Calculated properties

| formula | symmetry | theory | result |
|---|---|---|---|
| Mn2OsAl3 | P4/mmm | DFT-PBEsol | elastic stiffness constant C13 152.0 GPa; elastic stiffness constant C33 215.7 GPa; elastic stiffness constant C44 109.3 GPa; maximum atom-resolved spin moment 2.071 μB; ν (Hill average) 0.316; longitudinal sound speed in the polycrystalline material 5.672 km s⁻¹ |
| rhombohedral CdAlSbSe | R3m, No. 160 | DFT (LDA) | ΔEf -0.4 eV atom⁻¹ |
| monoclinic K2TlInO4 | P2/m, No. 10 | TASK | average electron effective mass 0.45 m₀ |
| orthorhombic Fr2NaTl3Cl6 | Amm2, No. 38 | HISS+SOC | calculated electronic band gap 3.8 eV |